Calculated properties

Calculations on a neutral Ge vacancy (V<sub>Ge</sub>) (12-fold site) in hafnium germanide (Hf<sub>10</sub>Ge<sub>7</sub>) [P-31m] (34-atom host supercell) with r2SCAN yield a density of states within about 0.4 eV of the Fermi energy of 0.597 states/eV per atom.

Calculations on a P-on-O substitution (P<sub>O</sub>) (2-fold site) in GdSeO<sub>3</sub>Cl [Pnma] (1 in every 12 substituted) with PBEsol yield a substitution energy of 5.07 eV.

With r2SCAN, we obtain for a neutral Li interstitial (Li<sub>i</sub>) in lanthanum cadmium aluminum sulfide (La<sub>3</sub>CdAlS<sub>7</sub>) [P6<sub>3</sub>] (vs. pure elements, 24 atoms/cell) a formation enthalpy of 0.24 eV.

Calculations on the (001) surface of Pt<sub>2</sub>Cu intermetallic [Cmcm] (film thickness 5.8 Å) with rMS-RPBEl yield a work function of 5.28 eV.